First-principles data

Q: What does r2SCAN+rVV10 give for a Sb atom (in C2H7NSSb; bonded to N and S, and to O of the surface) of the adsorbed product of the step O-Sb(NMe2)2* + H2S → O-Sb(NMe2)(SH)* + HNMe2 (earlier: Sb(NMe2)3 binds at O-H and loses NMe2 as HNMe2) on α-cristobalite SiO2(101) with 4.9 single silanols per nm² (coverage 0.61 per nm²) (remark: the product may have lower forms)?
A: The bond distance R(Sb–N) is 2.07 Å, the bond distance R(Sb–S) is 2.44 Å, the bond length between adsorbate Sb and surface O is 1.97 Å and the height along the surface normal, measured from the adsorbate-free slab's topmost heavy atom is 1.4 Å.